HSE06 on r2SCAN geometries run on In2O3:Se (Ia-3, 6.25% of In sites, [Se] = 1.9×10²¹ cm⁻³), neutral dopant in a periodic supercell, site coordinated by 6 O, undoped r2SCAN lattice parameters, site symmetry 1, without SOC (remark: not checked against measurements; another form is close in energy, and other methods may prefer it) finished: E_F − E_C (undoped host with the same number of electrons in jellium) = 1.774 eV
LAK on r2SCAN geometries run on Pmc2₁ MgZnO2 with an Ce-for-Zn substitution level of 3.12% (6.6×10²⁰ cm⁻³), ordered alloy, periodic dopants in charge state q = 0, undoped lattice parameters from r2SCAN, w/o SOC (remark: not checked against measurements) finished: E_F relative to the CB edge = 0.714 eV
LAK on r2SCAN geometries run on Se-doped GaAlAs2 (P-4m2, 3.12% of As sites substituted, 6.8×10²⁰ cm⁻³), ordered alloy, periodic dopants in charge state q = 0, undoped lattice parameters from r2SCAN, w/o SOC (remark: not checked against measurements; the sampled k-points may miss some valleys) finished: E_F − E_C (undoped host with the same number of electrons in jellium) = 0.388 eV
r2SCAN meta-GGA run on BAs (space group F-43m) doped with Sn to 1.1×10²¹ cm⁻³ (3.12% substitution of B), periodically doped with neutral impurities, r2SCAN cell parameters from before doping, excluding SOC (remark: not checked against measurements) finished: height of the Fermi level above the conduction band bottom for rigid-band doping of the pure crystal to the same free-electron density = 0.301 eV, rigid-band DOS at E_F of the host at the same n-type carrier concentration = 6.7e+21 per eV per cm³
r2SCAN meta-GGA run on ZnTe (F-43m) with Al on 1.56% of the Zn sites (2.8×10²⁰ cm⁻³), periodic array of neutral dopants, at the undoped r2SCAN+rVV10 lattice, no spin-orbit coupling (remark: not checked against measurements; the sampled k-points may miss some valleys) finished: E_F relative to the CB edge = 0.485 eV
TASK on r2SCAN geometries run on AlP (space group F-43m) doped with Sn to 1.5×10²¹ cm⁻³ (6.25% substitution of Al), periodically doped with neutral impurities, r2SCAN cell parameters from before doping, excluding SOC (remark: not checked against measurements; the Fermi level is uncertain) finished: E_F relative to the CB edge = 0.450 eV
TASK on r2SCAN geometries run on GaP (F-43m) at a substitutional Sn doping level of 7.7×10²⁰ cm⁻³ (Ga-site dopant fraction x = 3.12%), periodically doped with neutral impurities, r2SCAN cell parameters from before doping, excluding SOC (remark: not checked against measurements; the sampled k-points may miss some valleys) finished: E_F − E_C (undoped host with the same number of electrons in jellium) = 0.225 eV
LAK on r2SCAN geometries run on P-doped InGaZnO4 (R3m, 11.1% of Zn sites substituted, 1.4×10²¹ cm⁻³), Ga/Zn layer-ordered crystal, periodic neutral dopants on C_s sites, pristine r2SCAN cell, no SOC (remark: not checked against measurements; the host is distorted throughout the cell; another form is close in energy, and other methods may prefer it) finished: E_F relative to the CB edge = 1.000 eV
HSE06 on r2SCAN geometries run on InGaZnO4 (R3m) with Re on 11.1% of the Zn sites (1.4×10²¹ cm⁻³), crystal with Ga and Zn in separate layers, periodic array of neutral dopants, at the undoped r2SCAN lattice, site symmetry 1, no spin-orbit coupling (remark: not checked against measurements; another form is close in energy, and other methods may prefer it) finished: height of the Fermi level above the conduction band bottom for rigid-band doping of the pure crystal to the same free-electron density = 1.329 eV, rigid-band DOS at E_F of the host at the same n-type carrier concentration = 2e+21 per eV per cm³
r2SCAN meta-GGA run on Nb-doped β-Ga2O3 (C2/m, 1.67% of Ga sites substituted, 6.3×10²⁰ cm⁻³), neutral dopants periodically arranged on C_s sites with 6-fold oxygen coordination, undoped lattice constants from r2SCAN, SOC omitted (remark: not checked against measurements; dopant states pin the Fermi level, so the carrier count is an estimate) finished: height of the Fermi level above the conduction band bottom for rigid-band doping of the pure crystal to the same free-electron density = 0.761 eV, rigid-band DOS at E_F of the host at the same n-type carrier concentration = 1.3e+21 per eV per cm³
TASK on r2SCAN geometries run on α-Ga2O3 (R-3c) with 1.56 at.% of the Ga sublattice occupied by Si (6.5×10^20 cm^-3), periodically doped with neutral impurities, r2SCAN cell parameters from before doping, excluding SOC (remark: not checked against measurements) finished: height of the Fermi level above the conduction band bottom for rigid-band doping of the pure crystal to the same free-electron density = 0.822 eV, rigid-band DOS at E_F of the host at the same n-type carrier concentration = 1.4e+21 per eV per cm³
r2SCAN on r2SCAN+rVV10 geometries run on chlorine-doped γ-InSe, R3m, with Cl substituting for 6.25% of the Se atoms (1.1×10²¹ /cm³), bulk layered crystal, neutral periodic doping, site neighboring 3 In on the upper (+z) half of its layer, lattice not relaxed after doping (undoped r2SCAN+rVV10), without SOC (remark: not checked against measurements; the sampled k-points may miss some valleys) finished: E_F − E_C (undoped host with the same number of electrons in jellium) = 0.853 eV
LAK on r2SCAN geometries run on In2O3 (Ia-3) with Cl on 1.04% of the O sites (4.8×10²⁰ cm⁻³), periodic array of neutral dopants, at the undoped r2SCAN lattice, no spin-orbit coupling (remark: not checked against measurements) finished: E_F − E_C (undoped host with the same number of electrons in jellium) = 0.814 eV
r2SCAN meta-GGA run on Zn2SnO4 (P4122) with Al on 3.12% of the Zn sites (7.7×10²⁰ cm⁻³), periodic array of neutral dopants, site beside 6 O, at the undoped r2SCAN lattice, no spin-orbit coupling (remark: not checked against measurements) finished: E_F relative to the CB edge = 0.960 eV
LAK on r2SCAN geometries run on selenium-doped c-BN (F-43m) (Se on 3.12% of N sites, 2.7×10²¹ Se atoms per cm³), periodically doped with neutral impurities, r2SCAN cell parameters from before doping, excluding SOC (remark: not checked against measurements; the Fermi level is uncertain) finished: E_F relative to the CB edge = 0.611 eV
r2SCAN meta-GGA run on MgZnO2 (Pmc21) with 12.5% of the Mg sites occupied by In (2.6×10²¹ cm⁻³), ordered alloy, periodic dopants in charge state q = 0, undoped lattice parameters from r2SCAN, w/o SOC (remark: not checked against measurements) finished: E_F − E_C (undoped host with the same number of electrons in jellium) = 1.576 eV
r2SCAN meta-GGA run on InN (P63mc) with Se on 6.25% of the N sites (2.0×10²¹ cm⁻³), periodic array of neutral dopants, at the undoped r2SCAN lattice, no spin-orbit coupling (remark: not checked against measurements) finished: height of the Fermi level above the conduction band bottom for rigid-band doping of the pure crystal to the same free-electron density = 2.065 eV, rigid-band DOS at E_F of the host at the same n-type carrier concentration = 3e+21 per eV per cm³
r2SCAN meta-GGA run on α-Ga2O3 (R-3c) with Ge on 3.12% of the Ga sites (1.3×10²¹ cm⁻³), periodic array of neutral dopants, at the undoped r2SCAN lattice, no spin-orbit coupling (remark: not checked against measurements) finished: E_F relative to the CB edge = 1.271 eV
LAK on r2SCAN geometries run on tantalum-doped rutile GeO2 (P42/mnm), 2.08% Ge-site substitution, 7.5×10²⁰ cm⁻³, periodically doped with neutral impurities, r2SCAN cell parameters from before doping, excluding SOC (remark: not checked against measurements; dopant states pin the Fermi level, so the carrier count is an estimate) finished: E_F relative to the CB edge = 0.121 eV
TASK on r2SCAN geometries run on GaN (P63mc) with Hf on 2.78% of the Ga sites (1.2×10²¹ cm⁻³), periodic array of neutral dopants, at the undoped r2SCAN lattice, no spin-orbit coupling (remark: not checked against measurements) finished: height of the Fermi level above the conduction band bottom for rigid-band doping of the pure crystal to the same free-electron density = 1.325 eV, rigid-band DOS at E_F of the host at the same n-type carrier concentration = 2e+21 per eV per cm³
LAK on r2SCAN geometries run on BP (F-43m) at a substitutional Si doping level of 6.7×10²⁰ cm⁻³ (B-site dopant fraction x = 1.56%), periodically doped with neutral impurities, r2SCAN cell parameters from before doping, excluding SOC (remark: not checked against measurements) finished: E_F − E_C (undoped host with the same number of electrons in jellium) = 0.188 eV
HSE06 on r2SCAN geometries run on heavily tellurium-doped GaAlAs2 (P-4m2) with 6.25% arsenic-site substitution (1.4×10²¹ cm⁻³), ordered alloy, periodic dopants in charge state q = 0, undoped lattice parameters from r2SCAN, w/o SOC (remark: not checked against measurements) finished: height of the Fermi level above the conduction band bottom for rigid-band doping of the pure crystal to the same free-electron density = 0.515 eV, rigid-band DOS at E_F of the host at the same n-type carrier concentration = 7e+21 per eV per cm³
TASK on r2SCAN geometries run on InN (P63mc) with Te on 2.78% of the N sites (8.9×10²⁰ cm⁻³), periodic array of neutral dopants, at the undoped r2SCAN lattice, no spin-orbit coupling (remark: not checked against measurements) finished: E_F − E_C (undoped host with the same number of electrons in jellium) = 1.546 eV
TASK on r2SCAN geometries run on cubic BN (F-43m) with Sn on 1.56% of the B sites (1.3×10²¹ cm⁻³), periodic array of neutral dopants, at the undoped r2SCAN lattice, no spin-orbit coupling (remark: not checked against measurements) finished: E_F − E_C (undoped host with the same number of electrons in jellium) = 0.510 eV
LAK on r2SCAN geometries run on GaP (F-43m) at a substitutional Se doping level of 3.9×10²⁰ cm⁻³ (P-site dopant fraction x = 1.56%), periodically doped with neutral impurities, r2SCAN cell parameters from before doping, excluding SOC (remark: not checked against measurements; the sampled k-points may miss some valleys) finished: E_F − E_C (undoped host with the same number of electrons in jellium) = 0.138 eV
TASK on r2SCAN geometries run on P42/mnm phase of SnO2 containing 1.7×10²¹ iodine atoms per cm³ in place of 3.12% of its oxygen atoms, periodic array of neutral dopants, undoped r2SCAN lattice, site symmetry m, no SOC (remark: not checked against measurements; the host is distorted throughout the cell; another form is close in energy, and other methods may prefer it) finished: E_F − E_C (undoped host with the same number of electrons in jellium) = 1.505 eV
r2SCAN meta-GGA run on hexagonal ZnO (P63mc) with As substituting for 6.25% of the Zn atoms (2.6×10²¹ cm⁻³), periodic array of neutral dopants, undoped r2SCAN lattice, site symmetry m, no SOC (remark: not checked against measurements; the Fermi level is uncertain) finished: E_F relative to the CB edge = 1.230 eV
TASK on r2SCAN geometries run on oxygen-doped c-BN (F-43m) (O on 1.56% of N sites, 1.3×10²¹ O atoms per cm³), periodically doped with neutral impurities, r2SCAN cell parameters from before doping, excluding SOC (remark: not checked against measurements) finished: height of the Fermi level above the conduction band bottom for rigid-band doping of the pure crystal to the same free-electron density = 0.508 eV, rigid-band DOS at E_F of the host at the same n-type carrier concentration = 4.1e+21 per eV per cm³
LAK on r2SCAN geometries run on GaSb (space group F-43m) doped with Te to 1.1×10²¹ cm⁻³ (6.25% substitution of Sb), periodic dopant array, charge state q = 0, cell fixed to the undoped r2SCAN+rVV10 lattice, no SOC (remark: not checked against measurements) finished: height of the Fermi level above the conduction band bottom for rigid-band doping of the pure crystal to the same free-electron density = 0.571 eV, rigid-band DOS at E_F of the host at the same n-type carrier concentration = 6.7e+21 per eV per cm³
r2SCAN meta-GGA run on ZnO:V (P63mc, [V] = 2.6×10²¹ cm⁻³, 6.25% of Zn sites), periodically doped with neutral impurities, r2SCAN cell parameters from before doping, excluding SOC (remark: not checked against measurements) finished: E_F − E_C (undoped host with the same number of electrons in jellium) = 1.785 eV
TASK on r2SCAN geometries run on Zn2SnO4 (P4122) with 3.12% F substitution for O (1.5×10²¹ cm⁻³), dopants neutral and periodically repeated, neighbours 3 Zn and 1 Sn, cell held at the undoped r2SCAN lattice, Wyckoff site symmetry 1, SOC off (remark: not checked against measurements; another form is close in energy, and other methods may prefer it) finished: E_F relative to the CB edge = 1.273 eV
HSE06 on r2SCAN geometries run on BP (space group F-43m) doped with Si to 2.7×10²¹ cm⁻³ (6.25% substitution of B), periodically doped with neutral impurities, r2SCAN cell parameters from before doping, excluding SOC (remark: not checked against measurements; the Fermi level is uncertain) finished: E_F relative to the CB edge = 0.488 eV